{"compound": "Mn3F10", "space_group": "P-1", "method": "r2SCAN+U", "hole mass mh at 16 degrees from [101] [m_0]": 0.48, "hole effective mass at 4 degrees from the crystallographic a direction [m_0]": 0.56}